Formula & Symmetry & System & Method & Remark & Substitution energy [eV] \\
\hline
ZrMoAl₆ & #123 & Hf_{Zr}, site fraction 1/4 & BLYP & doubtful: it includes the strain energy of another functional's geometry & 0.32 \\